crystal	space group	case	functional	remark	result
wurtzite aluminum nitride	-	pair made of Al-site Mg and Al-site Ca, charge +1, spin 3/2, about Cs symmetry, nucleus: N with 3 Al at 1.90 to 1.95 Å and 1 Ca at 2.23 Å, 3.76 Å from the atom with the most spin, mean of 2 alike	r2SCAN on HSE06 geometries	a state with opposed spins is lower; the ground state is unsure; in a test radical the isotropic part was over 25% off the all-electron value	isotropic part of the nitrogen-14 hyperfine tensor 13.6 MHz; nitrogen-14 anisotropic hyperfine parameter (A∥ − a)/2 10.9 MHz
h-BN	P63/mmc	Be on B's site, at the measured lattice, charge 0, spin 1/2, about C2v symmetry, nucleus: N with 2 B at 1.44 Å and 1 Be at 1.58 Å, with the most spin	r2SCAN on HSE06 geometries	in a test radical the isotropic part was over 25% off the all-electron value	isotropic part of the nitrogen-14 hyperfine tensor 18.8 MHz; nitrogen-14 anisotropic hyperfine parameter (A∥ − a)/2 16.6 MHz
alpha-gallium nitride	-	Ga-site Pd, charge +1, spin 1, about C3v symmetry, nucleus: N with 3 Ga at 1.94 to 1.98 Å and 1 Pd at 2.06 Å, 2.06 Å from the atom with the most spin, mean of 3 alike	DD-PBE0 on HSE06 geometries	-	isotropic part of the nitrogen-14 hyperfine tensor 13.2 MHz; nitrogen-14 anisotropic hyperfine parameter (A∥ − a)/2 6.89 MHz; CQ(¹⁴N) 1.83 MHz; atomic spin population (Voronoi partitioning) 0.327 electrons